Computed values

Formula & Case & Theory & Remark & ²⁷Al Fermi contact coupling A$_{iso}$ [MHz] & ²⁷Al dipolar hyperfine coupling b (A$_{∥}$ = a$_{iso}$ + 2b) [MHz] \\
\hline
sapphire (alumina) & Rh$_{Al}$, charge +1, spin 1/2, about C1 symmetry, nucleus: Al with 6 O at 1.82 to 2.05 Å, 2.7 Å from the atom with the most spin & DD-PBE0 on HSE06 geometries & the isotropic part lacks core polarization & 5.91 & 1.28 \\